Within AM05, antiperovskite Mn3AgN [Pm-3m] (remark: not the ground state) is found to have a mean density of states in a window of roughly ±0.2 eV centred on EF of 0.527 states/eV per atom, a spin polarization near the Fermi level of -1.08 % and a maximum site-projected spin moment of 3.244 μB. Experiment gives it an ordered moment of 3.1 μB (for Mn). Within optB88-vdW, orthorhombic ZnAg3 [Pmmm, orthorhombic] is found to have a calculated VBM–CBM gap of 0.0 eV. trigonal In2NP [P3m1, trigonal] (-1.5% (0001) biaxial strain) was studied in LAK, where its volume equals 21 Å³ per atom. Within r2SCAN+rVV10, orthorhombic MnNi5 [Cmmm, orthorhombic] (applied [100]–[010] shear of +2.25%) is found to have a mean density of states in a window of roughly ±0.2 eV centred on EF of 0.657 states/eV per atom, a spin polarization near the Fermi level of -55.01 %, a maximum site-projected spin moment of 3.585 μB, a strain energy of 2.611 meV per atom and a shear stress of 3.382 GPa. orthorhombic Mg2Sc2Ni [Fmmm, orthorhombic] was studied in DFT-HSE06 (remark: doubtful: the k-mesh, or the interpolation on it, may be too coarse), where its volume equals 20 Å³ per atom. orthorhombic CaPdGa2Sn [Fmm2, orthorhombic] was studied in mBEEF, where its mean density of states in a window of roughly ±0.4 eV centred on EF equals 0.346 states/eV per atom. Within DFT-HSE06, orthorhombic Al [Cmcm, orthorhombic] is found to have a mean density of states in a window of roughly ±0.2 eV centred on EF of 0.344 states/eV per atom and an average Fermi velocity of 14.12 10⁵ m/s. orthorhombic MgTi2Ta [Cmmm, orthorhombic] was studied in DFT-r2SCAN, where its E_f equals 0.1 eV/atom. triclinic MgBe3P2N6 [P1, triclinic] was studied in HSE06+BSE, where its binding energy of the lowest Q = 0 exciton equals 0.433 eV, its energy of the lowest optically active exciton equals 6.162 eV and its refractive index at 589 nm including excitonic effects equals 2.157. CoPtCu10 [C2/m] was studied in WC, where its net spin moment equals 0.1 μB per atom. Within r2SCAN+SOC, tetragonal Pt5Au [P4/mmm, tetragonal] (-1.2% (001) biaxial strain) (remark: doubtful) is found to have a strain energy of 3.101 meV per atom. Within SCAN+rVV10, rhombohedral Ba3Be3AsP2H3 [R3, rhombohedral] is found to have an electron effective mass m* of 0.87 mₑ. Within DFT-HSE06, triclinic CsSnGaF6 [P1, triclinic] (-2.4% [001] uniaxial strain) (remark: doubtful: this method may have relaxed the cell to another structure than the given one; without LO-TO splitting) is found to have a top zone-centre optical mode of 569 1/cm. Within DFT-r2SCAN, monoclinic HfSi2O6 [Cm, monoclinic] is found to have a mean bond length between the Si site and its 6 nearest neighbours of 1.822 Å. orthorhombic B4AlSb3As2 [Imm2, orthorhombic] (+2.25% uniaxial deformation along [001], cell otherwise fixed) was studied in DFT-PBEsol (remark: without LO-TO splitting), where its top zone-centre optical mode equals 607 1/cm. cubic HfAuZnIn [F-43m, cubic] was studied in SCAN+rVV10 (remark: doubtful), where its average Fermi velocity equals 5.206 10⁵ m/s.